1. amorphous In-Zn-O with In:Zn = 1:2, Zn atom (bonded to 4 O; 3.99 Å from the defect) at an O vacancy holding one H (charge +1; as H on metal; the missing O was bonded to 2 In and 1 Zn; nearest metals Zn at 1.8 Å, In at 2.0 Å, In at 2.3 Å, In at 3.2 Å and Zn at 3.5 Å): r2SCAN meta-GGA (remark: such values missed their lab check; a learned potential made the glass) zinc-67 quadrupolar coupling C_Q -22.9 MHz, quadrupole asymmetry parameter η 0.86